CCSD(T)//ωB97X-D3(BJ) predicts that dissociative electron ionisation of an isolated SiHFCl molecule giving neutral SiHF, Cl⁺ and 2 outgoing electrons (remark: not checked against measurements) has a 0 K thermochemical limit for the reaction of 16.22 eV.

B2GP-PLYP-D3(BJ)//ωB97X-D3(BJ) gives the gas-phase dissociative ionization e⁻ + ZrCp(NH2)2 → Zr(NH2)2⁺ + Cp + 2 e⁻ (remark: not checked against measurements) a 0 K thermochemical limit for the reaction of 10.70 eV.

PBE0-D3(BJ)//ωB97X-D3(BJ) gives dissociative electron ionisation of an isolated NbO(OH) molecule giving neutral Nb(OH), O⁺ and 2 outgoing electrons (remark: not checked against measurements) a 0 K thermochemical limit for the reaction of 21.07 eV.

PBE0-D3(BJ)//ωB97X-D3(BJ) predicts that the gas-phase dissociative ionization e⁻ + GeMe2(iPr) → GeMe2⁺ + iPr + 2 e⁻ (remark: not checked against measurements) has a 0 K thermochemical limit for the reaction of 9.51 eV.

CCSD(T)//ωB97X-D3(BJ) gives dissociative electron ionisation of an isolated AlCl2(NCO) molecule giving neutral AlCl(NCO), Cl⁺ and 2 outgoing electrons (remark: not checked against measurements) a 0 K thermochemical limit for the reaction of 17.94 eV.

CCSD(T)//ωB97X-D3(BJ) gives the gas-phase dissociative electron attachment e⁻ + nPrCHO → CH3CH2CH2CO + H⁻ (parent molecule: butanal) (remark: not checked against measurements) a 0 K thermochemical limit for the reaction of 3.04 eV.

ωB97M-V//ωB97X-D3(BJ) gives dissociative electron ionisation of an isolated SiF(OSiH3) molecule giving neutral Si(OSiH3), F⁺ and 2 outgoing electrons (remark: not checked against measurements) a 0 K thermochemical limit for the reaction of 24.05 eV.

r2SCAN-D4//ωB97X-D3(BJ) gives the gas-phase dissociative electron attachment e⁻ + Sb(NMe2)3 → Sb(NMe2)2⁻ + NMe2 (remark: not checked against measurements) a 0 K thermochemical limit for the reaction of 1.08 eV.

ωB97M-V//ωB97X-D3(BJ) gives the gas-phase dissociative ionization e⁻ + TeEtF → TeEt + F⁺ + 2 e⁻ (remark: not checked against measurements) a 0 K thermochemical limit for the reaction of 20.99 eV.

PBE0-D3(BJ)//ωB97X-D3(BJ) predicts that the gas-phase dissociative ionization e⁻ + CoCp(CO) → Co(CO) + Cp⁺ + 2 e⁻ (remark: not checked against measurements) has a 0 K thermochemical limit for the reaction of 12.09 eV.

CCSD(T)//ωB97X-D3(BJ) predicts that dissociative ionization of gaseous Te(SiH3)Cl by electron impact to give TeCl + SiH3⁺ + 2 e⁻ (remark: not checked against measurements) has a 0 K thermochemical limit for the reaction of 10.58 eV.

PBE0-D3(BJ)//ωB97X-D3(BJ) predicts that the gas-phase dissociative ionization e⁻ + RhCp(CO)(OH2) → RhCp(CO) + H2O⁺ + 2 e⁻ (remark: not checked against measurements; a ground state's spin is unsure) has a 0 K thermochemical limit for the reaction of 13.14 eV.